Computed values

the reaction SiCl4* → SiCl3* + Cl* on Si-terminated tetragonal WSi2(112) precovered with 2.4 O per nm², 1.24 nm² cell
functional: RPBE//rev-vdW-DF2
remark: the layer has a lower arrangement that the search missed; counts from the reactant's rearranged layer; the top may be too high, as its layer is in a higher form than the reactant's
transition-state level on the energy profile, with the gas-phase reactant as zero: 1.36 eV

reaction Ru(Me-amd)2(CO)2* → Ru(CH3NC(CH3)NCH2)(Me-amd)(CO)2* + H* on Al-terminated RuAl(100) precovered with 2.5 CH3 per nm², 1.61 nm² cell, Me-amd: N,N'-dimethylacetamidinate
functional: rev-vdW-DF2
remark: this method missed its lab check on clean surfaces' barriers; the barrier may be far too high, as the path may not begin at the reactant's lowest pose; any barrier to entering the layer is left out
transition-state level on the energy profile, with the gas-phase reactant as zero: -1.15 eV

elementary step Si₃H₈(ads) → SiH₃SiHSiH₃(ads) + H(ads) on CsCl-structured RuSi(110) terminated by both Ru and Si, at CO precoverage of 6.2 nm⁻², periodic surface cell of 0.97 square nanometres
functional: r2SCAN+rVV10//rev-vdW-DF2
remark: the same calculation in rev-vdW-DF2 missed its lab check on clean surfaces' barriers; the barrier may be too high, as the path starts above the reactants' lowest state
transition-state level on the energy profile, with the gas-phase reactant as zero: -0.53 eV
ΔETS relative to the clean surface (gas-phase reference for both): 3.02 eV

elementary step HCHO* → HCO* + H* on N(CH₃)₂-covered Mo(110) with 4.5 preadsorbed N(CH₃)₂ per nm², periodic surface cell of 1.12 square nanometres
functional: RPBE//rev-vdW-DF2
remark: the layer rearranges into a higher form than its reference, and a lower one may exist; any barrier to entering the layer is left out
transition-state level on the energy profile, with the gas-phase reactant as zero: -0.17 eV